Within PET-MAD-S 1.6+D3(BJ) (machine-learned potential), W4Se5Te3 in No. 8 is found to have a lowest Γ-point phonon frequency excluding acoustic modes (imaginary reported as negative) of 16.54 cm-1. Within HSE06, Cr2SbTe in No. 187 (+1.2% equibiaxial strain in (0001)) is found to have a total magnetic moment per atom of 1.8 μ_B/atom. Pb2FeNbO6 in No. 123 (-0.8% [001] uniaxial strain) was studied in PBEsol, where its density of states within about 0.2 eV of the Fermi energy equals 0.334 states/eV per atom, its spin polarisation near the Fermi level equals -49.07 %, its largest single-site spin moment (m_max) equals 2.880 Bohr magnetons, its E(ε) − E(0) equals 0.525 meV atom⁻¹ and its longitudinal stress in uniaxial tension (+) or compression (−) equals -1.158 GPa. Measurements on unstrained PbFe0.5Nb0.5O3 (alloy, rhombohedral perovskite, R3) find an ordered moment of 0.8 μB (polycrystal, for Fe, 77 K, neutron diffraction). Within AM05, In2GaAlAs4 in P-42m is found to have a B0 of 61 GPa. WMo3SeTe7 in No. 156 (-1.5% equibiaxial strain in (0001)) was studied in rVV10, where its calculated minimum direct band gap equals 0.868 eV. PdNi in No. 166 (under uniaxial strain of -1.5% in the [11-20] direction, other dimensions fixed) was studied in SevenNet-l3i5 (machine-learned potential), where its E(ε) − E(0) equals 2.581 meV atom⁻¹ and its longitudinal stress in uniaxial tension (+) or compression (−) equals -4.203 GPa. Within r²SCAN, D022 TaAl3 in I4/mmm is found to have a lowest Γ-point phonon frequency excluding acoustic modes (imaginary reported as negative) of 164.3 cm-1. PdPt3O3Te in Pm was studied in r²SCAN (remark: doubtful), where its density of states within about 0.2 eV of the Fermi energy equals 0.173 states/eV per atom.